[PBEsol] In7GaSe8, neutral selenium on the indium site (site 1 of 3) in a sheet, 32-atom cell (remark: doubtful): ionization potential (IP) = 5.82 eV
[PBEsol] K2NaSbO4 (100) surface (#82), 9.2 Å film: ionization potential (IP) = 6.05 eV
[r2SCAN] SrAuP (11-20) surface (#187), 4.3 Å film: ionization potential (IP) = 3.06 eV
[r²SCAN-L] CsBeF3 (P212121), (100) surface, 9.6 Å film: ionization potential (IP) = 6.78 eV
[PBEsol+SOC] double perovskite Sr2IrCuO6 (100) surface, 5.3 Å film (remark: not the ground state): ionization potential (IP) = 4.88 eV
[PBEsol] HgZn2Te3 (010) surface (#44), 6.6 Å film: ionization potential (IP) = 4.98 eV
[r2SCAN] Zn5Se3Te2 (11-20) surface (#160), 6.2 Å film: ionization potential (IP) = 5.71 eV
[r2SCAN] ThCrS3 (100) surface (#62), 3.5 Å film (remark: not the ground state): ionization potential (IP) = 5.56 eV
[HISS] CdSnWO6 (100) surface (#102), 7.3 Å film: ionization potential (IP) = 9.24 eV
[LDA] TlO4Br (Pnma), (001) surface, 11.4 Å film: ionization potential (IP) = 7.81 eV
[sX-LDA] NaCaP (110) surface (#216), 4.7 Å film: ionization potential (IP) = 3.95 eV
[r2SCAN] La2Ni2O5 (110) surface (#84), 9.3 Å film: ionization potential (IP) = 2.65 eV
[vdW-DF-cx] Hf4ZrS4Se6, sheet: ionization potential (IP) = 5.89 eV
[r²SCAN+D3(BJ)] HfSnSSe3 (#6), atomically thin sheet, 3 layers: ionization potential (IP) = 6.22 eV
[HSE12] HfS2Br2 (#12), atomically thin sheet, 1 layer: ionization potential (IP) = 6.95 eV
[HSE12] MgCdHg2Te4 (R3m), (11-20) surface, 4.6 Å film: ionization potential (IP) = 5.89 eV
[HSEsol] In3Al2P5 (Cm), (010) surface, 8.1 Å film: ionization potential (IP) = 5.95 eV
[r²SCAN+SOC] Mg2Nb2O7 (110) surface (#12), 10.4 Å film: ionization potential (IP) = 7.46 eV
[HSEsol] PuOBr (P4/nmm), (100) surface, 10.1 Å film: ionization potential (IP) = 4.45 eV
[PBEsol] YHOSe (P21/m), (100) surface, 20.6 Å film: ionization potential (IP) = 5.18 eV
[r2SCAN] Sr2ZnPAs (100) surface (#11), 21.1 Å film: ionization potential (IP) = 3.14 eV
[PBEsol] LaSF (11-20) surface (#187), 8.2 Å film: ionization potential (IP) = 5.29 eV
[HISS] HfZrS4 (#12), atomically thin sheet, 1 layer: ionization potential (IP) = 7.50 eV
[HSE06] CdF2 (110) surface (#136), 7.2 Å film: ionization potential (IP) = 9.60 eV; vs measured: CdF2 (Fm-3m): ionisation energy 11.7 eV (photoemission threshold, UPS)
[PBEsol] CaC4O4 (I41/amd), (110) surface, 4.9 Å film: ionization potential (IP) = 6.79 eV
[r2SCAN] Ga2TeS, neutral sulfur on the tellurium site in a sheet, 32-atom cell (remark: doubtful): ionization potential (IP) = 5.81 eV
[r2SCAN] β-BiFeO3 (001) surface (#62), 5.4 Å film (remark: not the ground state): ionization potential (IP) = 4.46 eV
[r2SCAN] CsKNa2Te2 (11-20) surface (#164), 10.7 Å film: ionization potential (IP) = 4.07 eV
[PBEsol] In3Ga2P4Sb (010) surface (#8), 4.1 Å film: ionization potential (IP) = 5.33 eV
[HISS+SOC] MgHgS2, slab cut parallel to the (010) plane, about 9 Å thick (on the ordered crystal's own axes), with Pb for the outermost Hg: ionization potential (IP) = 7.11 eV
[HLE17] Cs4BeP2 (11-20) surface (#166), 14.9 Å film: ionization potential (IP) = 2.61 eV
[HISS] WMoS3Se, In substituting for W in a sheet, 1 in 6 (remark: doubtful): ionization potential (IP) = 6.39 eV